Task: estimate the SOGGA11 result for HfZrMn2Rh2Ge2 [P-4m2] (remark: doubtful: it includes the strain energy of another functional's geometry).
Answer: mixing enthalpy with respect to F4̄3m ZrMnRhGe and F4̄3m HfMnRhGe -0.667 meV atom⁻¹

Task: estimate the DFT-HSE06 result for ordered Hf₀.₂₅Zr₀.₇₅MnRhGe [P4̄3m].
Answer: mixing enthalpy with respect to F4̄3m ZrMnRhGe and F4̄3m HfMnRhGe -0.301 meV atom⁻¹